First-principles data

With EAM (force field), we obtain for AuAgCu2 (P4/mmm, #123) an elastic constant C44 of 61.68 GPa, a Hill-averaged Poisson ratio of 0.396, a polycrystalline P-wave velocity of 3.646 km s⁻¹, a polycrystalline transverse sound velocity of 1.514 km s⁻¹ and a ΘD (elastic) of 208.7 K. Calculations on GaAl4P5 (R3m, #160) with PET-OMat-S (machine-learned potential) yield an elastic constant C44 of 42.80 GPa.